trigonal scandium copper sulfide (ScCuS₂) (space group P3m1, #156)
functional: DFT (PBE)
lowest zone-centre optic mode frequency (negative when imaginary): 95.21 1/cm
one-third of the trace of the high-frequency dielectric tensor: 10.44
orientationally averaged refractive index in the long-wavelength limit: 3.231